First-principles data

crystal & symmetry & case & theory & remark & result \\
\hline
bare ($\bar{1}$11)-oriented monoclinic ZrO$_2$ surface & - & ordered monolayer of the carboxylic acid C13H10O2 (R-COOH → RCOO* + H*, R = biphenyl-4-yl, H* on a surface anion), 2.25 molecules per nm², 1 per cell & r²SCAN+rVV10 on rev-vdW-DF2 geometries & this kind of calculation missed its lab check; such changes were mostly too negative & ΔWF upon coating (vacuum-level offset, band bending not included) -1.09 eV \\
dinickel silicide & Pnma & Rh on the Ni site (Rh$_{Ni}$), the lowest of the inequivalent sites & RPBE on r²SCAN geometries & not checked against measurements & heat of solution of rhodium (references: bulk Rh and bulk Ni) -0.39 eV \\
sinoite (disilicon dinitride oxide) & - & P diffusing interstitially, path: the lowest for long-range travel along one line, charge +1 & r²SCAN & not checked against measurements & diffusion energy barrier 0.95 eV; migration volume ΔV$_m$ = ∂E$_m$/∂P -1.5 Å3; dE_m/dε for in-plane biaxial strain, (001) plane (ε > 0 in tension) 16 meV/%; dE_m/dε (uniaxial stress ∥ [100], tensile ε > 0) 20 meV/% \\
gaseous Ir(OMe)3 & - & name: trimethoxoiridium & binary-encounter-Bethe (BEB) theory on G0W0 levels//ωB97X-D3(BJ) & not checked against measurements & maximum total electron-impact ionization cross section 22.0 Å²; electron ionization (EI) cross-section peak energy 78 eV \\
reaction Al(N(CH3)2)Cl2* → Al(N(CH3)2)Cl* + Cl* on Al/Cu-terminated η2-CuAl(001) (axes b < c < a) & - & - & r²SCAN+rVV10//rev-vdW-DF2 & this method puts whole depositions too far uphill & ΔE$_{rxn}$ (species adsorbed separately) 0.18 eV \\
single Co adatom on Al(111) with Mg in a quarter of its top layer & - & - & GGA-PBEsol & not checked against measurements; the adatom is metastable, as it's lower once it enters or rearranges the surface; functionals disagree on its spin; the added element's arrangement is assumed & lowest-barrier direction's hop activation energy 0.952 eV; energy barrier for the exchange mechanism with a surface atom 0.002 eV \\
Ga-Zn-O in the amorphous phase (Ga:Zn at. ratio 2:1) & - & Zn atom (bonded to 4 O; 3.74 Å from the defect) at an O vacancy holding two H (charge 0; as two H on metals; the missing O was bonded to 2 Ga and 2 Zn; nearest metals Zn at 1.7 Å, Ga at 2.0 Å, Ga at 2.2 Å, Zn at 2.4 Å and Zn at 3.5 Å) & r²SCAN & not checked against measurements; a learned potential made the glass; with the core hole its sign may differ & initial-state zinc 1s core-electron binding energy minus its mean value in the film without defects -0.22 eV; initial-state zinc 1s core-electron binding energy minus that of the same atom without the defect 0.12 eV \\
Ni2TaAl & Fm-3m & - & RPBE + Boltzmann transport & the same calculation in r2SCAN missed its lab check; the lattice has imaginary phonons at 295 K in one or more functionals & electron-phonon resistivity ρ$_e$-ph at T = 295 K 62.0 μΩ·cm; electron-phonon resistivity ρ$_e$-ph at T = 373 K 77.5 μΩ·cm \\
4H-SiC & P63mc & Al on Si's site next to Al on Si's site, 4H polytype, charge -1, spin 1/2, on the hexagonal site of Si and the hexagonal site of Si, about Cs symmetry, nucleus: C with 3 Si at 1.85 to 1.87 Å and 1 Al at 2.01 Å, 3.14 Å from the atom with the most spin, mean of 2 alike & PBEsol on HSE06 geometries & - & ¹³C isotropic hyperfine parameter a$_{iso}$ 11.0 MHz; dipolar part of the ¹³C hyperfine interaction, (A∥ − A$_{iso}$)/2 13.2 MHz; spin density integrated over the atom's Voronoi cell 0.128 electrons \\
the aqueous cleavage of the Al-O bond of Al(OH)2(H2O)-OSi(OH)3 (a cluster model of a silicate of Al) by HCl & - & 3 further explicit waters, etchant at 1 mol/L, its parts already together, a path on which the metal first binds the new group & ωB97M-V/C-PCM//B3LYP-D4 & this method missed its lab check; the change with temperature is unreliable; the metal has fewer neighbors than in many solids, so may react far more easily than its film; the metal may hold too few waters; ωB97M-V's barriers on metals are below measured ones; forms with a further bridge, which can be much lower, were left out & log10 of the reaction rate per bond in 1/s from the Eyring equation at 80 °C with the preassociated etchant complex at 1 M 4.2 \\
fluorinated anatase TiO2(101), with 5.2 terminal F and 5.2 bridging F per nm² & - & O atom (bonded to C, and to Ti of the surface) of intact adsorbed HCOOH, coverage 0.86 per nm² & PBEsol ΔSCF on r²SCAN+rVV10 geometries & its lab check passed, but had no case like this & O 1s binding energy (referenced to the vacuum level of the adsorbate-free surface, calibrated to one measured line) 539.33 eV; XPS chemical shift of O 1s from the substrate component 2.07 eV \\
wurtzite GaN co-doped with Zn (8.33% of cation sites) and Zr (8.33% of cation sites) & - & (0001) film at +2% biaxial strain, one quasi-random Ga40Zn4Zr4N48 cell, single domain & GGA-PBEsol & not checked against measurements & 33 component of the piezoelectric stress tensor e 1.50 C m⁻²; 31 component of the piezoelectric stress tensor e -0.31 C m⁻²; 15 component of the piezoelectric stress tensor e -0.18 C m⁻²; e$_{31}$,eff of a substrate-clamped thin film -0.81 C m⁻² \\
α-cristobalite SiO2(101) with 4.9 single silanols per nm² & - & band of the O-H stretch of hydrogen-bonded OH bonded to Si (one mode per cell) at the reacting site after the step O-SiMe3* + MoO2Cl2 → O-MoO2Cl* + SiMe3Cl (earlier: SiMe3(NMe2) binds at O-H and loses NMe2 as HNMe2), 1.6 nm² cell & rev-vdW-DF2 & the product may have lower forms & bond length averaged over the stretching bonds 0.985 Å \\
titanium disilicide & Cmcm & Be diffusing interstitially, axes a < c < b & r²SCAN & not checked against measurements & migration energy along [001] 2.36 eV; activation energy for migration within the (010) plane 2.44 eV; 3D migration barrier 2.85 eV; solution energy at the highest saddle point, relative to bulk Be 4.03 eV \\
InAl$_3$P$_4$ & P$\bar{4}$3m & Ce on the In site (Ce$_{In}$), an ordered alloy & HSE & - & nearest-neighbour Ce–P distance, charge state +1 2.64 Å; Ce displacement from the ideal lattice site, charge state +1 0.05 Å; nearest-neighbour Ce–P distance, charge state 0 2.73 Å; Ce displacement from the ideal lattice site, charge state 0 0.04 Å \\
wurtzite AlN & P63mc & Re on Al's site, charge -1, spin 5/2, about C3v symmetry, nucleus: Al with 4 N at 1.85 to 1.90 Å, 3.22 Å from the atom with the most spin, mean of 3 alike & r²SCAN on HSE06 geometries & - & aluminum-27 nuclear quadrupole coupling eQV_zz/h -2.35 MHz; spin density integrated over the atom's Voronoi cell 0.018 electrons \\